DFT results

Hf2GeN in P63/mmc | DFT-r2SCAN | electronic density of states near the Fermi level (within about 0.4 eV): 0.364 states/eV per atom